MnNiGe [F-43m] by phonons alone in PBEsol, with the spins held in order, at 300 K → phonon-limited electrical resistivity at 300 K 11.49 uOhm cm, phonon-limited electron MFP at 300 K 11.3 nm